Zr3Pt3Zn2Ga (Amm2); PET-MAD-S 1.6 (machine-learned potential) (remark: doubtful: the cell and its end members may not have kept one structure); E_mix (ref. ZrPtGa and ZrPtZn, both P-62m) -3.401 meV per atom